C interstitial at the asymmetric Σ27 (1 -4 1)/(-11 -4 5) grain boundary in fcc Cu (35.4° misorientation), site ranked 1 of 65 from the most stable by a learned potential, 1.23 solute atoms per nm² by PBEsol + Landauer transport (remark: the same calculation in r2SCAN missed its lab check on pure metals' clean boundaries; the solute changed the boundary's structure) -> specific resistance added to the clean boundary's 0.11 fΩ m², specific resistance 0.278 fΩ m², mean electron reflection probability 23.9 %, Landauer conductance per area 0.8622 ×10¹⁵ S/m²